Relaxed structures from a DFT study of Al on Mg's site next to B on Mg's site in MgO (Fm-3m)

They can include metastable forms, forms that only their symmetry keeps from distorting, and reference structures, such as a clean host or a free molecule. Many lattices were held, and may come from another functional. Learned potentials proposed many of the starting structures, and made any amorphous part.

A supercell with the defect (1 Al, 1 B, 37 Mg and 39 O atoms, charge +2), relaxed in r2SCAN:
78
Lattice="-6.3057 4.2038 -6.3057 4.2038 6.3057 -6.3057 6.3057 -4.2038 -6.3057" pbc="T T T"
Mg 2.1 4.197 -14.727
O 4.205 4.225 -14.709
Mg 6.305 4.215 -14.695
O 2.093 6.312 -14.706
Al 6.249 2.046 -12.603
O 0.034 2.061 -12.61
Mg 2.184 2.119 -12.613
O 8.303 2.116 -12.609
Mg 10.393 2.112 -12.61
O 4.342 2.207 -12.609
O 6.315 4.112 -12.608
Mg 0.014 4.18 -12.615
O 2.107 4.183 -12.603
Mg 4.216 4.23 -12.599
Mg 2.096 6.203 -12.61
O 0.019 6.305 -12.603
Mg -0.097 8.311 -12.59
O 6.311 2.104 -10.631
Mg -2.097 4.2 -10.605
O 0.028 0.006 -10.548
Mg 2.176 -0.006 -10.46
Mg 6.248 -0.002 -10.541
O 8.425 0.002 -10.498
Mg 4.205 2.043 -10.544
O -2.099 2.118 -10.514
Mg 0.031 2.097 -10.521
O 2.12 2.078 -10.538
Mg 8.402 2.076 -10.52
O -0.026 4.206 -10.463
Mg 2.115 4.191 -10.498
O 4.204 4.233 -10.508
Mg 6.284 4.198 -10.528
O -2.086 6.269 -10.461
Mg -0.001 6.297 -10.492
O 2.079 6.347 -10.533
Mg -2.099 8.416 -10.481
O 0.001 8.402 -10.515
O 4.206 0.002 -10.373
Mg -2.083 2.005 -8.516
Mg -4.309 4.217 -8.515
O 4.199 -2.119 -8.383
Mg 6.3 -2.08 -8.403
Mg 0.014 0.005 -8.405
O 2.087 0.001 -8.373
Mg 4.215 0.008 -8.38
O 6.329 0.005 -8.396
O -0.015 2.119 -8.395
Mg 2.124 2.102 -8.411
O 4.221 2.12 -8.396
Mg 6.29 2.082 -8.413
Mg 0.044 4.193 -8.353
O 2.116 4.211 -8.419
Mg 4.194 4.192 -8.434
O 6.316 4.202 -8.412
O -4.186 6.276 -8.394
Mg 2.095 6.314 -8.417
Mg -2.108 6.347 -8.35
O -0.02 6.286 -8.283
O -2.175 4.127 -8.1
B -2.618 3.684 -6.838
O -2.166 2.43 -6.387
O -3.871 4.134 -6.387
Mg 4.191 -2.103 -6.314
O -0.04 0.047 -6.306
Mg 2.086 0.025 -6.312
O 4.208 -0.006 -6.312
O 2.113 2.118 -6.301
Mg 4.194 2.093 -6.31
Mg 0.03 2.185 -6.308
Mg 2.124 4.205 -6.296
O 4.208 4.239 -6.298
O 0.107 4.34 -6.304
Mg -0.036 0.025 -4.227
O 2.117 0.001 -4.217
O -0.017 2.115 -4.231
Mg 2.107 2.126 -4.205
Mg -2.11 2.179 -4.153
O -0.008 0.008 -2.076

A supercell with the defect (1 Al, 1 B, 37 Mg and 39 O atoms, charge +2), relaxed in HSE06:
78
Lattice="-6.3057 4.2038 -6.3057 4.2038 6.3057 -6.3057 6.3057 -4.2038 -6.3057" pbc="T T T"
Mg 2.1 4.197 -14.727
O 4.205 4.225 -14.709
Mg 6.305 4.214 -14.693
O 2.093 6.312 -14.706
Al 6.249 2.046 -12.603
O 0.035 2.06 -12.61
Mg 2.185 2.119 -12.614
O 8.302 2.117 -12.609
Mg 10.392 2.112 -12.61
O 4.345 2.209 -12.608
O 6.316 4.112 -12.608
Mg 0.014 4.179 -12.615
O 2.107 4.183 -12.602
Mg 4.217 4.23 -12.598
Mg 2.096 6.201 -12.611
O 0.02 6.305 -12.603
Mg -0.098 8.311 -12.589
O 6.311 2.104 -10.632
Mg -2.097 4.2 -10.607
O 0.028 0.006 -10.549
Mg 2.177 -0.007 -10.458
Mg 6.247 -0.002 -10.542
O 8.426 0.002 -10.498
Mg 4.206 2.042 -10.545
O -2.098 2.118 -10.515
Mg 0.031 2.097 -10.521
O 2.12 2.077 -10.539
Mg 8.402 2.075 -10.521
O -0.027 4.206 -10.462
Mg 2.116 4.191 -10.498
O 4.204 4.234 -10.508
Mg 6.284 4.197 -10.528
O -2.085 6.269 -10.46
Mg -0.001 6.296 -10.493
O 2.079 6.348 -10.534
Mg -2.099 8.417 -10.48
O 0.001 8.401 -10.515
O 4.206 0.002 -10.369
Mg -2.083 2.004 -8.517
Mg -4.311 4.217 -8.517
O 4.2 -2.119 -8.382
Mg 6.3 -2.08 -8.402
Mg 0.014 0.005 -8.405
O 2.086 0.001 -8.371
Mg 4.215 0.008 -8.379
O 6.33 0.005 -8.395
O -0.015 2.119 -8.395
Mg 2.125 2.102 -8.411
O 4.221 2.121 -8.395
Mg 6.289 2.082 -8.412
Mg 0.045 4.194 -8.352
O 2.116 4.211 -8.42
Mg 4.194 4.193 -8.434
O 6.316 4.202 -8.412
O -4.186 6.276 -8.393
Mg 2.094 6.314 -8.417
Mg -2.107 6.348 -8.349
O -0.02 6.286 -8.281
O -2.177 4.125 -8.097
B -2.623 3.679 -6.844
O -2.167 2.434 -6.389
O -3.867 4.133 -6.389
Mg 4.191 -2.103 -6.314
O -0.041 0.047 -6.306
Mg 2.086 0.026 -6.312
O 4.208 -0.006 -6.313
O 2.113 2.118 -6.301
Mg 4.193 2.093 -6.31
Mg 0.03 2.185 -6.309
Mg 2.124 4.205 -6.296
O 4.207 4.24 -6.297
O 0.109 4.342 -6.304
Mg -0.037 0.025 -4.228
O 2.118 0.001 -4.218
O -0.017 2.115 -4.232
Mg 2.107 2.126 -4.205
Mg -2.11 2.18 -4.151
O -0.008 0.008 -2.076

A supercell with the defect (1 Al, 1 B, 37 Mg and 39 O atoms, charge +2), relaxed in PBEsol:
78
Lattice="-6.3057 4.2038 -6.3057 4.2038 6.3057 -6.3057 6.3057 -4.2038 -6.3057" pbc="T T T"
Mg 2.099 4.196 -14.725
O 4.205 4.224 -14.709
Mg 6.305 4.214 -14.697
O 2.093 6.312 -14.705
Al 6.25 2.049 -12.604
O 0.035 2.061 -12.61
Mg 2.183 2.117 -12.614
O 8.3 2.116 -12.61
Mg 10.399 2.111 -12.611
O 4.339 2.201 -12.609
O 6.314 4.111 -12.608
Mg 0.013 4.181 -12.614
O 2.107 4.183 -12.603
Mg 4.214 4.23 -12.6
Mg 2.096 6.208 -12.611
O 0.019 6.304 -12.604
Mg -0.094 8.314 -12.591
O 6.311 2.105 -10.627
Mg -2.098 4.2 -10.6
O 0.028 0.006 -10.549
Mg 2.174 -0.007 -10.463
Mg 6.249 -0.003 -10.542
O 8.423 0.002 -10.499
Mg 4.205 2.044 -10.544
O -2.098 2.118 -10.515
Mg 0.03 2.098 -10.52
O 2.118 2.079 -10.538
Mg 8.403 2.077 -10.52
O -0.027 4.206 -10.463
Mg 2.114 4.192 -10.499
O 4.205 4.231 -10.508
Mg 6.285 4.197 -10.527
O -2.087 6.269 -10.461
Mg -0.001 6.297 -10.492
O 2.08 6.348 -10.534
Mg -2.101 8.414 -10.481
O 0 8.401 -10.516
O 4.205 0.002 -10.381
Mg -2.084 2.008 -8.512
Mg -4.307 4.216 -8.512
O 4.199 -2.119 -8.384
Mg 6.3 -2.08 -8.404
Mg 0.014 0.005 -8.407
O 2.087 0 -8.374
Mg 4.214 0.007 -8.381
O 6.328 0.005 -8.398
O -0.015 2.118 -8.396
Mg 2.123 2.101 -8.412
O 4.221 2.12 -8.397
Mg 6.29 2.082 -8.415
Mg 0.041 4.194 -8.355
O 2.115 4.211 -8.419
Mg 4.194 4.192 -8.433
O 6.319 4.205 -8.408
O -4.187 6.275 -8.394
Mg -2.108 6.345 -8.351
Mg 2.094 6.313 -8.418
O -0.02 6.287 -8.287
O -2.169 4.134 -8.098
B -2.607 3.693 -6.828
O -2.159 2.43 -6.381
O -3.87 4.14 -6.381
Mg 4.193 -2.102 -6.314
O -0.039 0.048 -6.306
Mg 2.087 0.023 -6.312
O 4.208 -0.007 -6.313
O 2.113 2.117 -6.302
Mg 4.194 2.093 -6.309
Mg 0.029 2.183 -6.309
Mg 2.123 4.204 -6.297
O 4.207 4.239 -6.298
O 0.1 4.337 -6.304
Mg -0.034 0.023 -4.226
O 2.118 0 -4.217
O -0.016 2.113 -4.231
Mg 2.105 2.125 -4.205
Mg -2.109 2.177 -4.156
O -0.008 0.007 -2.075

A supercell with the defect (1 Al, 1 B, 37 Mg and 39 O atoms, charge +2), relaxed in RPBE:
78
Lattice="-6.3057 4.2038 -6.3057 4.2038 6.3057 -6.3057 6.3057 -4.2038 -6.3057" pbc="T T T"
Mg 2.099 4.196 -14.724
O 4.204 4.224 -14.709
Mg 6.305 4.214 -14.698
O 2.094 6.312 -14.705
Al 6.248 2.048 -12.603
O 0.037 2.061 -12.61
Mg 2.183 2.116 -12.613
O 8.301 2.116 -12.61
Mg 10.404 2.111 -12.611
O 4.336 2.195 -12.608
O 6.314 4.115 -12.608
Mg 0.013 4.181 -12.613
O 2.107 4.184 -12.603
Mg 4.213 4.231 -12.6
Mg 2.096 6.214 -12.611
O 0.019 6.304 -12.604
Mg -0.094 8.313 -12.591
O 6.312 2.106 -10.621
Mg -2.098 4.2 -10.594
O 0.03 0.005 -10.549
Mg 2.173 -0.007 -10.465
Mg 6.249 -0.003 -10.541
O 8.422 0.002 -10.499
Mg 4.204 2.045 -10.543
O -2.097 2.118 -10.514
Mg 0.03 2.098 -10.519
O 2.117 2.079 -10.537
Mg 8.405 2.078 -10.519
O -0.027 4.207 -10.461
Mg 2.113 4.194 -10.5
O 4.204 4.231 -10.507
Mg 6.286 4.197 -10.526
O -2.088 6.269 -10.46
Mg -0.001 6.297 -10.49
O 2.08 6.349 -10.534
Mg -2.101 8.413 -10.482
O 0 8.401 -10.517
O 4.206 0.003 -10.39
Mg -2.083 2.008 -8.512
Mg -4.306 4.215 -8.511
O 4.2 -2.118 -8.385
Mg 6.3 -2.08 -8.405
Mg 0.014 0.005 -8.408
O 2.088 0 -8.375
Mg 4.214 0.007 -8.384
O 6.328 0.004 -8.399
O -0.016 2.118 -8.396
Mg 2.123 2.101 -8.412
O 4.221 2.119 -8.398
Mg 6.29 2.082 -8.417
Mg 0.039 4.194 -8.355
O 2.114 4.212 -8.418
Mg 4.194 4.192 -8.432
O 6.319 4.205 -8.408
O -4.187 6.275 -8.394
Mg -2.109 6.344 -8.352
Mg 2.094 6.313 -8.418
O -0.02 6.288 -8.292
O -2.167 4.135 -8.102
B -2.608 3.692 -6.828
O -2.157 2.426 -6.378
O -3.874 4.141 -6.378
Mg 4.195 -2.102 -6.314
O -0.039 0.05 -6.307
Mg 2.087 0.021 -6.312
O 4.208 -0.007 -6.312
O 2.113 2.117 -6.302
Mg 4.195 2.092 -6.308
Mg 0.028 2.183 -6.308
Mg 2.122 4.205 -6.298
O 4.207 4.238 -6.298
O 0.093 4.334 -6.303
Mg -0.033 0.023 -4.225
O 2.118 -0.001 -4.217
O -0.015 2.112 -4.23
Mg 2.104 2.124 -4.205
Mg -2.109 2.176 -4.159
O -0.008 0.006 -2.075
